DFT results

Ni4AgCuSnSb (I-4m2) | BLYP (remark: doubtful: it includes the strain energy of another functional's geometry) | ΔE_mix vs. P4/mmm Ni4AgCuSn2 and P4/mmm Ni4AgCuSb2 -5.811 meV/atom